tetragonal Al<sub>4</sub>Ni<sub>3</sub>Ag (space group P-4m2) by hybrid DFT (HSE06) -> calculated band gap 0.0 eV
Mg3Zn3Se5Te (space group P3m1) by hybrid DFT (HSE06) -> calculated band gap 1.9 eV
orthorhombic BaPbSnO<sub>4</sub> (space group Cmc2<sub>1</sub>) by DFT (r2SCAN) -> calculated band gap 3.3 eV
tetragonal Pb<sub>4</sub>HgS<sub>3</sub>Se<sub>2</sub> (space group I4/mmm) by DFT (PBEsol) -> calculated band gap 0.0 eV
trigonal Mg<sub>2</sub>ZnS<sub>2</sub>Te (space group P3m1) by HSE03 -> calculated band gap 0.0 eV
Ti<sub>4</sub>AlN<sub>3</sub> MAX phase, (10-10) biaxial strain, ε = +3% by DFT (PBEsol) -> calculated band gap 0.0 eV [experiment: unstrained Ti4AlN3 (P63/mmc): band gap 0 eV (a metal, no gap)]
hexagonal ordered Ga<sub>0.5</sub>Al<sub>0.5</sub>Se (space group P-6m2) by DFT-LDA -> calculated band gap 1.2 eV
monoclinic Cs<sub>2</sub>CaZn<sub>2</sub>S<sub>4</sub> (space group C2/m), lattice fixed to that of Cs<sub>2</sub>CaCd<sub>2</sub>S<sub>4</sub> by DFT (r2SCAN) -> calculated band gap 2.9 eV
perovskite KTaO<sub>3</sub> by LDA (VWN) -> calculated band gap 2.1 eV [experiment: band gap 3.5 eV (n-type)]
orthorhombic Ba<sub>2</sub>HfSTe<sub>2</sub>Se (space group Immm), (010) biaxial strain, ε = +0.8% by DFT (r2SCAN) -> calculated band gap 0.6 eV
rhombohedral Ca<sub>2</sub>Pd<sub>3</sub>Ga (space group R-3m) by BEEF-vdW -> calculated band gap 0.0 eV
Pt3FeNi4 (space group Pmm2) by PBEsol+DMFT -> calculated band gap 0.0 eV